{"compound": "CdHg2Zn2S5 (cadmium mercury zinc sulfide)", "space_group": "R3m, no. 160", "system": "(11-20)-oriented surface, 8.0 Å film", "method": "DFT-HSE06", "CBM depth below vacuum [eV]": 4.14}
{"compound": "Mg-Y-Zn-Al compound Mg3Y3Zn2Al", "space_group": "P-62m, no. 189", "system": "(10-10)-oriented surface, 6.6 Å film", "method": "DFT-r2SCAN", "N(E) within ~0.2 eV of E_F [states/eV per atom]": 0.948}
{"compound": "Au", "space_group": "C2/m, no. 12", "system": "substitutional Pt impurity (PtAu) (site 2 of 2), 1 in 27", "method": "DFT-HSE06", "remark": "doubtful: it includes the strain energy of another functional's geometry", "substitution energy E_sub [eV]": 0.01}
{"compound": "VTiTaC3 (vanadium titanium tantalum carbide)", "space_group": "P3m1, no. 156", "method": "r2SCAN+rVV10", "N(E) within ~0.4 eV of E_F [states/eV per atom]": 0.337}